Computed values

Crystal; Case; Theory; Remark; Result
substrate-free Hf₀.₅Zr₀.₅O₂ film 6 cation layers thick, cut parallel to the (111) plane of the monoclinic P21/c crystal; Hf and Zr in alternate planes, bare, doped with 1 Sr for Hf and 1 O vacancy per 49 Å² cell, dopants in the middle layers; r2SCAN+rVV10; not checked against measurements; "dissolution energy of rocksalt SrO with displaced host cations forming monoclinic HfO₂ 1.506 eV per Sr; doping-induced change in vacuum-level offset (absolute value) 0.35 eV"
6-cation-layer unsupported (101) slab of anatase TiO₂ (space group I41/amd); 2×1 cell, bare, doped with 1 Sr for Ti and 1 O vacancy per 39 Å² cell, dopants in the middle layers; r2SCAN on r2SCAN+rVV10 geometries; not checked against measurements; "solution energy (taking up rock-salt SrO and giving off rutile TiO2) 1.338 eV per Sr; doping-induced change in vacuum-level offset (absolute value) 0.43 eV"